With r2SCAN+D3(BJ), we obtain for a 2D sheet of lanthanum(III) iodide (Cmcm, orthorhombic) (3-layer stack) a cleavage energy of 0.2 J/m². With r2SCAN+D3(BJ)-ATM, we obtain for the point defect Ca_In in titanium indium nitride (Ti3InN) (Pm-3m, cubic) (substitution level 1/8) (remark: doubtful) a substitution energy of 2.9 eV. Calculations on a neutral Li interstitial in MgHfTi2O7 (C2) (33-atom cell) with HSE06 yield a largest shift of a host atom of 1.202 Å. Calculations on the point defect W_Ta in zirconium tantalum carbide (Zr3Ta2C5) (C2/m, monoclinic) (substitution level 1/6) with PET-OMat-S (machine-learned potential) yield a substitution energy of 1.6 eV. With PBEsol, we obtain for Ba1 Cl2 Eu1 H2 (Imma, orthorhombic) (remark: doubtful: the gap is so narrow that the bands may be inverted) an electron effective mass of 0.75 electron masses. With r2SCAN, we obtain for the (010) surface of TiTaNi2Si2 (Amm2) (3.9 Å film) a mean distance to the nearest neighbour of 2.426 Å, a distance between the film's outermost nuclei of 2.366 Å and a shortest distance between two atoms of 2.339 Å. With r2SCAN, we obtain for P substituting for Te (site 2 of 2) in Y4SiSbTe2 (P2/m) (8.33% P) a density of states within about 0.4 eV of the Fermi level of 0.244 states/eV per atom. Calculations on the (100) facet of scandium cobalt hydride (ScCoH3) (Cmcm, orthorhombic) (3.4 Å slab) with r2SCAN yield a magnetic moment of 0.2 μB per atom. Calculations on the (010) surface of ScAuSnS2Se (Cmcm) (21.0 Å film) with PBEsol yield an electron affinity of 4.2 eV. Calculations on the point defect Ge_Sb in Cs3 Sb1 Te3 (R3m, rhombohedral) (substitution level 1/4) with r2SCAN+rVV10 yield a net spin moment of the cell of 1 μB and a largest spin moment on one atom of 0.193 μB. With LDA, we obtain for a 2D sheet of Rh1 S3 Sb1 an ionization energy of 5.1 eV. Calculations on Fe substituting for Ti (6-fold site) in TiO (P-62m) (1 in 18) with HSE06 yield a substitution energy of 3.2 eV. Calculations on the point defect Ca_Ba in barium strontium oxide (BaSr2O3) (Immm, orthorhombic) (11.1% Ca substitution) with HSE06 yield a calculated widest gap near the Fermi level of 3.934 eV and a calculated gap between filled and empty levels of 3.934 eV. Calculations on the point defect V_Ga⁰ in Rh-Ga compound Rh7Ga (Fm-3m, cubic) (Ga-rich limit, 32-atom supercell) with r2SCAN+SOC yield a formation energy of 3.2 eV. With r2SCAN+rVV10, we obtain for Rb5SrK2Zn4Ge4 (Cm) (far pair) (remark: doubtful) a net spin moment of the cell of 0.000 μB. Calculations on strontium titanium osmium oxide (Sr2TiOsO6) (Fm-3m, cubic) with HSE06 (remark: doubtful: the cells may be in different spin or electronic states, so their differences needn't come from the stated change) yield a density of states within about 0.4 eV of the Fermi level of 0.397 states/eV per atom. With PET-OMAD-S (machine-learned potential), we obtain for N8 Se3 Te1 Zr8 (Imm2, orthorhombic) a bulk modulus of 150 GPa. With PBEsol+DMFT, we obtain for the Ru-Ag-Pd compound RuAg6Pd2 (Immm, orthorhombic) a largest lasting moment of a d shell in the paramagnet of 1.373 μB, a largest instantaneous moment of a d shell of 1.893 μB and a mass enhancement of the quasiparticles of 2.243. With mBEEF, we obtain for the (010) facet of Al1 As5 B1 Ga3 (Cm, monoclinic) (5.8 Å slab) an ionization energy of 5.5 eV. Calculations on the (100) facet of Hf-Ta-Au compound HfTaAu (P4/nmm, tetragonal) (10.3 Å slab) with HSE06 yield a density of states within about 0.2 eV of the Fermi level of 0.583 states/eV per atom. With PBEsol, we obtain for a neutral Ba vacancy (14-fold site) in Ba9Ge4O (C2/m) (28-atom cell, from the pure elements) (remark: doubtful: it relaxed to a cell whose proportions differ from the given one's by over 8%) a formation energy of 2.2 eV. With r2SCAN, we obtain for the (110) facet of B2 ScIr (11.3 Å slab) a work function of 4.2 eV. With r2SCAN+D4, we obtain for the point defect Ga_i⁰ in Al5 As1 Ga3 P7 (R3m, rhombohedral) (supercell size: 48 atoms) a calculated widest gap near the Fermi level of 1.437 eV and a calculated gap between filled and empty levels of 0.000 eV. Calculations on the (110) facet of barium polonide (Fm-3m, cubic) (12.5 Å slab) with HSE06 yield an electron affinity of 2.4 eV.